Formula, Symmetry, Method, Formation energy [eV/atom]
FrLaHgS₃, #63, r²SCAN+rVV10, -1.54
V₄CrGa₄, #139, r2SCAN, -0.18
χ-phase Zr₅Re₂₄, -, r2SCAN, -0.26
CsK2Br3, P-3m1, r²SCAN+rVV10, -1.98
TmMn₆Ge₆, #191, r2SCAN, -0.30
Ca₃Pt₆Al₂, #229, r2SCAN, -1.06
PbCl2-type BaBrCl, -, r²SCAN+rVV10, -2.75
NH4CrF4, P42/mbc, r²SCAN+U+rVV10, -1.83
Li₃TlPa₂Se₆, #12, r²SCAN+rVV10, -1.35
Cu₂PtO₄, #12, r2SCAN, -0.60
ScTi₂Fe₃, #123, r2SCAN, -0.09
Ca2MnPt3Ga4, P-4m2, r2SCAN, -0.82